Simulation summary

Within transition-state theory on rev-vdW-DF2//r2SCAN+rVV10, MoO2Cl2 adsorbed on a full inhibitor layer of (dimethylamino)trimethylsilane (bound by SiMe3(NMe2) + H* → SiC3H9* + C2H7N; 2.5 per nm²), less one molecule per cell, on α-cristobalite SiO2(101) with 4.9 single silanols per nm² (1.63 nm² cell) (remark: not checked against measurements; with estimated vibrations) is found to have a lg(k_des/s⁻¹), molecular desorption, T = 250 °C of 12.6. Tetrakis(ethylmethylamido)hafnium adsorbed on a full inhibitor layer of butanethiol (bound by BuSH → C4H9S* + ½ H2; 6.1 per nm²) on bare (111) face of copper (surface cell area 1.48 nm²) was studied in transition-state theory on optB88-vdW//r2SCAN+rVV10 (remark: not checked against measurements; with estimated vibrations), where its lg(k_des/s⁻¹), molecular desorption, T = 150 °C equals 11.8. Dimethylbis(methylcyclopentadienyl)hafnium adsorbed on H/Si(100)-(2×1) at one H per dimer atom (surface cell area 1.18 nm²) was studied in transition-state theory on rev-vdW-DF2//r2SCAN+rVV10 (remark: not checked against measurements; crowded by its periodic images), where its lg(k_des/s⁻¹), molecular desorption, T = 150 °C equals 12.0. Within transition-state theory on optB88-vdW//r2SCAN+rVV10, tricarbonyl(trimethylenemethane)ruthenium adsorbed on a full inhibitor layer of (dimethylamino)trimethylsilane (bound by SiMe3(NMe2) → SiC3H9* + C2H6N*; 1.3 per nm²) on bare C54-TiSi2(001) (1.57 nm² cell) (remark: not checked against measurements; the slab has a lower form; with estimated vibrations) is found to have a lg(k_des/s⁻¹), molecular desorption, T = 150 °C of 10.4 and a lg(k_des/s⁻¹), molecular desorption, T = 250 °C of 12.1. Within transition-state theory on rev-vdW-DF2//r2SCAN+rVV10, H2O adsorbed on a full inhibitor layer of acetylacetone (enol) (bound by Hacac → C5H7O2* + ½ H2; 2.5 per nm²) on bare (0001) face of ruthenium (surface cell area 1.57 nm²) (remark: r2SCAN+rVV10 missed its lab check on layers' densities and losses) is found to have a lg(k_des/s⁻¹), molecular desorption, T = 150 °C of 12.7. Methylsilane adsorbed on amorphous Si3N4 with 4.3 NH2 and 4.3 NH per nm² (1.16 nm² cell) was studied in transition-state theory on rev-vdW-DF2//r2SCAN+rVV10 (remark: not checked against measurements; one patch of a glass that a learned potential made; the slab has a lower form), where its lg(k_des/s⁻¹), molecular desorption, T = 150 °C equals 12.8. Within transition-state theory on rev-vdW-DF2//r2SCAN+rVV10, bis(tert-butylimido)bis(dimethylamido)molybdenum adsorbed on a full inhibitor layer of acetylacetone (enol) (bound by Hacac + OH* → C5H7O2* + H2O; 3.6 per nm²) on amorphous Al₂O₃ with 7.2 OH/nm² (surface cell area 1.11 nm²) (remark: not checked against measurements; crowded by its periodic images; one patch of a glass that a learned potential made; the slab has a lower form; with estimated vibrations) is found to have a lg(k_des/s⁻¹), molecular desorption, T = 150 °C of 12.0. Tetrakis(dimethylamido)hafnium adsorbed on a full inhibitor layer of (dimethylamino)trimethylsilane (bound by SiMe3(NMe2) → SiC5H14N* + ½ H2; 2.0 per nm²) on bare W(110) (1.48 nm² cell) was studied in transition-state theory on r2SCAN+rVV10 (remark: not checked against measurements; with estimated vibrations), where its lg(k_des/s⁻¹), molecular desorption, T = 150 °C equals 12.2. Within transition-state theory on optB88-vdW//r2SCAN+rVV10, an inhibitor layer of butylphosphonic acid (bound by BuPO3H2 → BuPO3H2*) on TiN(111) ending in a complete oxygen layer at the would-be nitrogen sites, with every third O atom bonded to H (1.62 nm² supercell, coverage of 0.6 molecules/nm²) (remark: r2SCAN+rVV10 missed its lab check on layers' densities and losses) is found to have a lg(k_des/s⁻¹), molecular desorption, T = 150 °C of 0.4, a lg(k_des/s⁻¹), molecular desorption, T = 250 °C of 4.1, a lg(k_des/s⁻¹), molecular desorption, T = 350 °C of 6.6 and a lg(k_des/s⁻¹), molecular desorption, T = 450 °C of 8.4. Within transition-state theory on r2SCAN+rVV10, aniline adsorbed on (2×1)-reconstructed Si₀.₅Ge₀.₅(100) with each dimer atom capped by one H (surface cell area 1.22 nm²) (remark: not checked against measurements; one random arrangement of the alloy) is found to have a lg(k_des/s⁻¹), molecular desorption, T = 150 °C of 12.7. Within transition-state theory on optB88-vdW//r2SCAN+rVV10, bis(ethylcyclopentadienyl)ruthenium adsorbed on a full inhibitor layer of (dimethylamino)trimethylsilane (bound by SiMe3(NMe2) + H* → SiC3H9* + C2H7N; 3.0 per nm²) on hydroxylated monoclinic ZrO₂ (-111) surface with a bridging OH density of 4.5 nm⁻² (surface cell area 1.33 nm²) (remark: not checked against measurements; with estimated vibrations) is found to have a lg(k_des/s⁻¹), molecular desorption, T = 150 °C of 10.5, a lg(k_des/s⁻¹), molecular desorption, T = 250 °C of 12.0 and a lg(k_des/s⁻¹), molecular desorption, T = 350 °C of 13.0. Tricarbonyl(trimethylenemethane)ruthenium adsorbed on a full inhibitor layer of acetic acid (bound by AcOH + OH* → C2H3O2* + H2O; 6.7 per nm²), less one molecule per cell, on amorphous HfO₂ with 6.7 OH/nm² (surface cell area 1.19 nm²) was studied in transition-state theory on HSE06-D3(BJ)//r2SCAN+rVV10 (remark: not checked against measurements; one patch of a glass that a learned potential made; with estimated vibrations), where its lg(k_des/s⁻¹), molecular desorption, T = 150 °C equals 12.3.